At the r²SCAN+rVV10 level, CsInSb4 (Pnma) shows a volume per atom of 37.8 Å^3/atom. According to r²SCAN, scandium titanium oxide (Sc2Ti3O9) (Cc, monoclinic) has a volume per atom of 11.0 Å^3/atom.